Calculations on H_{i} in monoclinic Cu2ZnGeTe3S (Cm, monoclinic) with r2SCAN+rVV10, against HSE06's band edges yield a deepest defect level measured from the nearest band edge of 0.05 eV, an EC − ED of 0.05 eV, an acceptor level above the VBM of 0.44 eV and a formation energy of H_i⁺ at the VBM of 1.41 eV.

With r2SCAN+rVV10, against HSE06's band edges, we obtain for Fe_{i} in monoclinic BiIn3S4 (Cc, monoclinic) a deepest defect level measured from the nearest band edge of 0.55 eV.